Ba-substituted perovskite SrTiO<sub>3</sub> (4 Ba on Sr sites per 8 formula units), one quasi-random cell, (111) film at -2% biaxial strain, space group Cc, pseudocubic axes a ≤ b ≤ c, single domain at 0 K and fixed strain | PBEsol (remark: the same calculation in r2SCAN+rVV10 missed its lab check; functionals disagree over twofold along one direction; functionals disagree on whether it's polar; for one orientation of the dopants; the cell is polar, so this may be a frozen ferroelectric's response; omits the quantum motion that keeps real SrTiO3 non-polar) | lowest eigenvalue of ε(0): 133 | middle principal value of the diagonalised static permittivity tensor: 149 | largest eigenvalue of the static dielectric tensor: 157